Simulation summary

compound, space group, system, theory, result
V2RuCoGe2, No. 31, -, DFT (r2SCAN), DOS near E_F (about ±0.4 eV) 0.874 states/eV per atom
(100)-oriented K2PtH4 surface, No. 139, 8.5 Å thick film, HSE06@PBE, electron affinity (EA) 2.06 eV